Ga1 Ti1 Y1 in P4/nmm by DFT-r2SCAN -> 450 nm reflectance 47 %, 550 nm reflectance 52 %, 633 nm reflectance 53 %, 650 nm reflectance 53 %